Computed values

formula & symmetry & case & theory & remark & surface energy [J m-2] \\
\hline
orthorhombic niobium vanadium phosphide (NbVP) & #62 & (0 0 1) surface plane & r2SCAN meta-GGA & - & 2.48 \\
orthorhombic intermetallic CaAg & #63 & (1 1 1) surface plane & r2SCAN+rVV10 & - & 0.77 \\
orthorhombic ditantalum silicide & #62 & (2 1 0) surface plane & r2SCAN meta-GGA & - & 2.43 \\
hexagonal intermetallic Lu$_{3}$Al & #194 & (30-31) surface plane & r2SCAN meta-GGA & - & 1.24 \\
cubic intermetallic Ti$_{6}$InBi & #200 & (2 1 0) surface plane & r2SCAN meta-GGA & - & 1.59 \\
monoclinic FePSe & #14 & (1 0 0) surface plane, treated as non-magnetic & r2SCAN meta-GGA & - & 0.70 \\
calcium lanthanum ruthenium oxide (Ca₂LaRuO₆) & Pc & (001) surface plane & r2SCAN meta-GGA & may be polar & 1.26 \\
Sc5Si3 & P63/mcm & (0001) surface & r2SCAN meta-GGA & - & 1.43 \\
monoclinic Ba$_{3}$SeO$_{6}$ & #12 & (0 1 0) surface plane & r2SCAN meta-GGA & - & 0.64 \\
orthorhombic yttrium aluminum carbide (YAlC) & #63 & (0 1 1) surface plane & r2SCAN meta-GGA & - & 1.39 \\
RbCd4As3 & R-3m & (10-17) surface & r2SCAN meta-GGA & - & 0.41 \\
orthorhombic sodium copper zirconium sulfide (NaCuZrS$_{3}$) & #63 & (0 1 0) surface plane & r2SCAN meta-GGA & - & 0.31 \\
hexagonal scandium indium oxide (ScInO$_{3}$) & #185 & (10-10) surface plane & r2SCAN meta-GGA & - & 1.04 \\
wurtz-kesterite Li$_{2}$ZnSnS$_{4}$ & - & (0 1 1) surface plane & r2SCAN+rVV10 & - & 0.48 \\
monoclinic lanthanum gallium tantalum oxide (La$_{6}$Ga$_{11}$TaO$_{28}$) & #5 & (1 1 -2) surface plane & r2SCAN meta-GGA & - & 1.16 \\
pyroxene-type BiGaO$_{3}$ & - & (0 1 2) surface plane & r2SCAN meta-GGA & - & 0.65 \\
tetragonal ordered In$_{0.5}$Al$_{0.5}$Bi & #122 & (1 1 6) surface plane & r2SCAN meta-GGA & - & 0.45 \\
irarsite (IrAsS) & P213 & (210) surface & r2SCAN+rVV10 & - & 2.13 \\
orthorhombic strontium calcium oxide (Sr$_{2}$CaO$_{3}$) & #70 & (1 0 2) surface plane & r2SCAN meta-GGA & - & 0.82 \\
orthorhombic CuSiON & #64 & (1 3 1) surface plane & r2SCAN meta-GGA & - & 1.54 \\
cubic intermetallic ZrNi$_{4}$Pt & #216 & (1 1 0) surface plane & r2SCAN meta-GGA & - & 2.36 \\
tetragonal intermetallic LaIr$_{2}$Al$_{2}$ & #129 & (1 1 3) surface plane & r2SCAN meta-GGA & - & 1.62 \\
monoclinic InSb$_{3}$Se$_{6}$ & #11 & (1 0 -1) surface plane & r2SCAN+rVV10 & - & 0.30 \\
cubic scandium zirconium nitride (Sc$_{3}$ZrN$_{3}$) & #217 & (3 1 0) surface plane & r2SCAN meta-GGA & - & 1.80 \\
hexagonal zirconium copper silicide (Zr$_{3}$Cu$_{4}$Si$_{2}$) & #189 & (20-21) surface plane & r2SCAN meta-GGA & - & 2.01 \\
hexagonal calcium hydroxide chloride & #186 & (10-10) surface plane & r2SCAN+rVV10 & - & 0.57 \\
KScTe2 & R-3m & (10-14) surface & r2SCAN meta-GGA & - & 0.26 \\
tetragonal strontium zinc bromide (SrZnBr$_{4}$) & #88 & (1 0 3) surface plane & r2SCAN meta-GGA & - & 0.19 \\
orthorhombic zirconium manganese silicide (ZrMnSi) & #62 & (1 0 1) surface plane & r2SCAN+rVV10 & - & 2.44 \\
cubic cobalt nickel silicide (CoNi$_{3}$Si$_{8}$) & #221 & (1 1 1) surface plane, treated as non-magnetic & r2SCAN meta-GGA & - & 1.30 \\
hexagonal iron niobium selenide (FeNb$_{3}$Se$_{6}$) & #182 & (0001) surface plane & r2SCAN meta-GGA & - & 0.49 \\
orthorhombic scandium indium sulfide (ScInS$_{3}$) & #70 & (1 0 0) surface plane & r2SCAN meta-GGA & - & 0.40 \\